CH$_{3}$CHNHCH$_{3}$(a) → CH$_{3}$CNHCH$_{3}$(a) + H(a) on NiSi(111)-Ni/Si by harmonic transition-state theory on r2SCAN+rVV10//rev-vdW-DF2 (remark: the same calculation in rev-vdW-DF2 missed its lab check on barriers; the barrier may be too low, as DFT didn't follow the whole path) -> log10 of the forward rate constant in s⁻¹ at 200 °C 2.4, log10 of the forward rate constant in s⁻¹ at 300 °C 4.5, log10 of the forward rate constant in s⁻¹ at 400 °C 5.9, base-10 logarithm of the per-site reverse rate constant in s⁻¹ at 300 °C and unit coverages 1.5
rearrangement of Ti(NH)F$_{4}$* into Ti(HF)NF$_{3}$* on the N/Ti termination of TiN(100) by r2SCAN+rVV10//rev-vdW-DF2 (remark: this method puts whole depositions too far uphill) -> ΔE$_{r}$ (each adsorbed species calculated separately) 1.71 eV
bixbyite indium oxide (space group Ia$\bar{3}$, cubic), O-site Br (BrO), μ$_{i}$ = μ$_{i}$(pure element) for every species by r2SCAN with HSE06 band edges (remark: not converged with the cell's size; not checked against measurements) -> defect formation enthalpy with the Fermi energy at midgap 2.90 eV, defect charge state q (E$_{F}$ at midgap) 1 e
gaseous CuF, name: copper monofluoride by ωB97M-V//ωB97X-D3(BJ) (remark: not checked against measurements) -> vertical electron affinity 1.16 eV, electron affinity (adiabatic) 1.19 eV, vertical electron detachment energy of the anion 1.30 eV
zinc-blende gallium phosphide, vacancy–O complex (VGa–OP), ground-state configuration in each charge state by DFT-HSE06 (remark: not checked against measurements) -> trace of the relaxation volume tensor for q = -1, E$_{F}$ at the VBM -22.5 Å3, V$_{rel}$ (q = -1, E$_{F}$ = CBM) -19.4 Å3, (dE_f/dε_∥)_min over orientations, (001) biaxial strain, tension positive, q = -1, E$_{F}$ = E$_{VBM}$ 111 meV/%, upper bound over defect orientations of the formation energy change per unit tensile biaxial strain in the (001) plane, charge -1, Fermi level at VBM 156 meV/%, minimum ∂E$_{form}$/∂ε over orientations, uniaxial tension along [110] with lateral relaxation, charge state -1, Fermi level at E$_{v}$ 27 meV/%, maximum strain derivative of the defect formation energy over orientations, uniaxial tension along [110], charge state -1, Fermi level at the VBM 125 meV/%
CH$_{3}$I on the (111) surface of rhodium by r2SCAN+rVV10//rev-vdW-DF2 (remark: the same calculation in rev-vdW-DF2 missed its lab check on binding energies; the slab's lower magnetic state isn't used) -> Gibbs adsorption energy within the harmonic approximation at 200 °C and 10 Pa -0.29 eV, Gibbs adsorption energy within the harmonic approximation at 300 °C and 10 Pa -0.07 eV, Gibbs adsorption energy within the harmonic approximation at 400 °C and 10 Pa 0.15 eV
a-SiO$_{2}$ with an OH site density of 4.1 sites/nm², MoO2Cl2 adsorbed on a full inhibitor layer of (3-aminopropyl)triethoxysilane (bound by APTES + H* → SiC7H18NO2* + C2H6O; 1.4 per nm²), less one molecule per cell,, lateral cell area: 1.45 nm² by transition-state theory on optB88-vdW//r2SCAN+rVV10 (remark: not checked against measurements; one patch of a glass that a learned potential made; the slab has a lower form; with estimated vibrations) -> activation energy of non-dissociative desorption at 400 °C (Arrhenius) 1.16 eV, log10 of the molecular desorption rate constant in s⁻¹ at 250 °C 6.7, log10 of the molecular desorption rate constant in s⁻¹ at 400 °C 9.3, log10 of the molecular desorption rate constant in s⁻¹ at 550 °C 10.8
pristine C54-TiSi$_{2}$(001), reaction [C4H9S]* + MoCl5 → Cl* + [C4H9S]MoCl4 at a full inhibitor layer of butanethiol (bound by BuSH → C4H9S* + H*; 5.1 per nm²), lateral cell area: 1.57 nm² by r2SCAN+rVV10 (remark: not checked against measurements; other bonds change too; the slab has a lower form) -> ΔE, separated reactants → adsorbed products -1.86 eV, ΔE$_{r}$ for non-interacting reactants going to non-interacting products -0.17 eV
the gas-phase dissociative ionization e⁻ + NbF4 → NbF3 + F⁺ + 2 e⁻ by CCSD(T)//ωB97X-D3(BJ) (remark: not checked against measurements; a ground state's spin is unsure) -> thermochemical threshold E$_{th}$(0 K) 23.03 eV
the reaction CH3C(O)O* → CH2C(O)O* + H* on Ir(111) precovered with 9.7 O per nm², 1.03 nm² cell by harmonic transition-state theory on r2SCAN+rVV10//rev-vdW-DF2 (remark: the same calculation in rev-vdW-DF2 missed its lab check on clean surfaces' barriers; the layer rearranges into a higher form than its reference, and a lower one may exist; the barrier may be too high, as the path starts above the reactants' lowest state; the search may have missed a lower arrangement of the layer) -> log10 of the forward rate constant in s⁻¹ at 200 °C -8.6, log10 of the forward rate constant in s⁻¹ at 300 °C -5.1, log10 of the forward rate constant in s⁻¹ at 400 °C -2.6, base-10 logarithm of the per-site reverse rate constant in s⁻¹ at 300 °C and unit coverages 5.1
free-standing rock-salt (Fm-3m) MgO(100) slab with 7 cation layers, 3×3 cell, bare, doped with 1 Ca for Mg per 79 Å² cell, dopants in the middle layers by LDA on r2SCAN+rVV10 geometries (remark: not checked against measurements) -> solution energy (taking up rock-salt CaO and giving off rock-salt MgO) 0.835 eV per Ca, absolute value of the change in the vacuum potential jump on dopant incorporation 0.00 eV
Σ59 (7-13)[11-2] symmetric tilt grain boundary in CsCl-type RuAl by PBEsol + Landauer transport (remark: the same calculation in r2SCAN missed its lab check on pure metals' clean boundaries; its magnetic state is unsure) -> AR_↑ 2.02 fΩ m², specific resistance for spin-down electrons 2.02 fΩ m²
amorphous Si$_{2}$N$_{2}$O terminated with 1.7 NH$_{2}$, 3.4 OH and 3.4 NH groups per nm², etch step (*NH)2(*O)Si(OH) + HF(g) + H2O(g) → (*NH)(*O)SiF(OH) + *NH2 + H2O(g) (HF breaking the Si-N back bond, with H2O as the proton's relay), Si center, neighbors before reaction O (1.62 Å), O (1.66 Å), N (1.70 Å) and N (1.73 Å), scission of the 1.73 Å bond, 1.18 nm² cell by HSE06-D3(BJ)//r2SCAN+rVV10 (remark: one patch of a glass that a learned potential made; one site of one small amorphous model; the surface is metastable, as it has a lower form) -> theoretical energy gap E$_{g}$ of the thin slab with its surface states prior to the reaction 5.19 eV, highest occupied level of the slab relative to the vacuum level before reaction -6.25 eV, lowest unoccupied level of the slab relative to the vacuum level before reaction -1.06 eV
4H-silicon carbide, Si-site Mn (MnSi), 4H structure, k site of the Si sublattice, defect charge +1, 2 unpaired spins by DFT-HSE06 (remark: from a small supercell, whose images affect the defect strongly) -> Mn–C interatomic distance (4 closest C neighbours) 1.91 angstrom, harmonic manganese–carbon stretch constant for the 4 closest carbon atoms 9.2 eV/Å²
gas-phase dissociation PhPO3H2⁺ → Ph⁺ + PO(OH)2, parent molecule: phenylphosphonic acid by ωB97M-V//ωB97X-D3(BJ) (remark: not checked against measurements) -> dissociation energy at 0 K 3.28 eV
gas-phase electron-impact dissociative ionization InF$_{2}$I + e⁻ → F⁺ + InFI + 2e⁻ by r2SCAN-D4//ωB97X-D3(BJ) (remark: not checked against measurements) -> thermochemical threshold E$_{th}$(0 K) 21.87 eV
the reaction Ru(CH2CHCH2)2(cod)(g) + 5/3 chd(g) → Ru(s) + 5/3 cyclo[CH2CH2CH2CH2CHCH](g) + 14/3 CH2CCH2(g), chd: 1,3-cyclohexadiene, cod: 1,5-cyclooctadiene by r2SCAN+rVV10//rev-vdW-DF2 (remark: this method missed its lab check, putting depositions too far uphill) -> ΔE$_{el}$ for the reaction 5.56 eV, reaction Gibbs energy at 200 °C with all gaseous species at partial pressures of 1 bar 1.62 eV, reaction Gibbs energy at 300 °C with all gaseous species at partial pressures of 1 bar 0.89 eV, reaction Gibbs energy at 400 °C with all gaseous species at partial pressures of 1 bar 0.17 eV
low-density amorphous InGaZnO$_{4}$ (5.24 g/cm³), O atom (bonded to 2 In and 1 Ga at 1.86 to 2.19 Å), no defects, quench #8 by HSE06 on r2SCAN geometries (remark: such values missed their lab check; a learned potential made the glass) -> electric quadrupole coupling constant C_Q of the O-17 nucleus 4.25 MHz
gaseous TiCl3(StBu), name: (tert-butanethiolato)trichlorotitanium by binary-encounter-Bethe (BEB) theory on Hartree-Fock orbitals with an ωB97M-V threshold (remark: not checked against measurements; Hartree-Fock's electronic state may differ from DFT's) -> σ$_{ion}$ (total, electron impact, 10 eV) 0.108 Å², σ$_{ion}$ (total, electron impact, 12 eV) 0.531 Å², σ$_{ion}$ (total, electron impact, 15 eV) 2.56 Å², σ$_{ion}$ (total, electron impact, 20 eV) 8.49 Å², σ$_{ion}$ (total, electron impact, 30 eV) 16.8 Å², σ$_{ion}$ (total, electron impact, 50 eV) 23.7 Å²
[Ba(C$_{3}$H$_{2}$O$_{4}$)(H$_{2}$O)$_{6}$] in water, distorted dodecahedral, singlet, ligand bound by 2 carboxyl O; ligand, in any protonation state: malonate by B3LYP-D4/C-PCM with no outer waters -> min. Ba–O bond length (ligand carboxyl O) 2.712 angstrom, longest Ba–O(carboxyl) bond length 2.890 angstrom, shortest barium–water bond length 2.798 angstrom, Ba–H2O bond length (max) 2.899 angstrom
cluster of 5 Co atoms on the clean β-Mo$_{2}$N(001) surface, putative global minimum, unreacted with the surface by r2SCAN+rVV10 (remark: this method missed its lab check; rests on an intact structure that is metastable against reacting with the surface; the program warned about an electronic state; the slab's magnetism may be an artefact) -> detachment energy of one atom to an isolated adatom 0.24 eV
AlMe2Cl adsorbed on GaN(0001), with OH on three in four of the top Ga atoms and H2O on the rest, coverage 0.95 × 10¹⁴ cm⁻², molecular state by ωB97M-V//r2SCAN+rVV10 (remark: not checked against measurements; the slab has an unscreened polarization field; counts from the monomer, though the vapour can be largely dimers; the surface is metastable, as it has a lower form) -> binding energy to the surface (negative if bound) -1.67 eV
Cu2O(100) with 5.6 bridging OH per nm² (a model of copper's native oxide), reaction C5H7O2* + H* → Hacac at a full inhibitor layer of acetylacetone (enol) (bound by Hacac + OH* → C5H7O2* + H2O; 2.8 per nm²), 1.43 nm² cell by transition-state theory on optB88-vdW//r2SCAN+rVV10 (remark: r2SCAN+rVV10 missed its lab check on layers' densities and losses) -> E$_{a}$ for desorption of the gaseous product (Arrhenius, 250 °C) 1.21 eV, log10[k$_{des}$(product) (s⁻¹)] at 250 °C 6.8
amorphous WO3 with 4.1 OH per nm² (a model of tungsten's native oxide), reaction O-H* + Ru(EtCp)2 → O-Ru(EtCp)* + EtCpH (Ru(EtCp)2 = bis(ethylcyclopentadienyl)ruthenium) at a full inhibitor layer of bis(dimethylamino)dimethylsilane (bound by SiMe2(NMe2)2 + 2 H* → SiC4H13N* + C2H7N; 2.0 per nm²), less one molecule per cell,, 1.46 nm² cell by optB88-vdW//r2SCAN+rVV10 (remark: not checked against measurements; one patch of a glass that a learned potential made) -> ΔE, separated reactants → adsorbed products 0.30 eV, ΔE$_{r}$ for non-interacting reactants going to non-interacting products 0.58 eV